r²SCAN on HSE06 geometries gives Ca on Al's site next to interstitial H in alpha-Al2O3 (R-3c) (charge +2, spin 1, about C1 symmetry, nucleus: Al with 6 O at 1.80 to 2.12 Å, 5.85 Å from the atom with the most spin) (remark: the isotropic part lacks core polarization) a ²⁷Al isotropic hyperfine coupling constant of -9.20 MHz and a b(²⁷Al) = (A∥ − A_iso)/2 of 0.19 MHz.
DD-PBE0 on HSE06 geometries predicts that the (Ga_Al–Ca_Al) defect complex in wurtzite AlN (charge +1, spin 1, about C1 symmetry, nucleus: Al with 4 N at 1.85 to 1.93 Å, 1.93 Å from the atom with the most spin) (remark: the isotropic part lacks core polarization) has a ²⁷Al isotropic hyperfine coupling constant of -11.3 MHz and a b(²⁷Al) = (A∥ − A_iso)/2 of 0.47 MHz.